{"compound": "Y5In3", "space_group": "I4/mcm", "method": "r2SCAN", "plasma frequency [eV]": 2.07, "rms Fermi velocity [×10⁵ m/s]": 2.94, "resistivity times mean free path [×10⁻¹⁶ Ω m²]": 39.1, "lowest plasma frequency [eV]": 1.41, "highest plasma frequency [eV]": 2.97, "resistivity times mean free path along best axis [×10⁻¹⁶ Ω m²]": 21.9}
{"compound": "hexagonal Ni6SnGe", "space_group": "P-6m2", "method": "r2SCAN", "states at the Fermi level [per eV per atom]": 0.52}
{"compound": "pyrostilpnite Ag3SbS3", "method": "r2SCAN", "hole mass (at 2° from a) [m_e]": 0.97, "hole mass (along b) [m_e]": 1.6, "hole mass (at 2° from the normal to the ab plane) [m_e]": 2.0}
{"compound": "monoclinic Ni3Pt2", "space_group": "P21/m", "method": "r2SCAN", "mean Bader charge (Ni) [e]": 0.20, "mean Bader charge (Pt) [e]": -0.30}
{"compound": "tetragonal Am2GeMoO8", "space_group": "I-4", "method": "r2SCAN", "magnetisation [T]": 0.91}
{"compound": "NbFePt14", "space_group": "P4/mmm", "method": "r2SCAN", "mean Bader basin volume (Nb) [Å³]": 11.1, "mean Bader basin volume (Fe) [Å³]": 9.4, "mean Bader basin volume (Pt) [Å³]": 15.9}
{"compound": "trigonal YAgAu2Zn2", "space_group": "P-3m1", "method": "r2SCAN", "resistivity times mean free path along worst axis [×10⁻¹⁶ Ω m²]": 15.2}
{"compound": "monoclinic La4BiSb2Te", "space_group": "P2/m", "method": "r²SCAN+rVV10", "unscreened plasma energy of free electrons [eV]": 3.04, "lowest plasmon [eV]": 0.86, "width of clear window above plasmon [eV]": 0.23, "sunlight absorbed by an opaque piece [%]": 64, "daylight through a 10 nm film [%]": 39, "width of hyperbolic range [eV]": 0.00}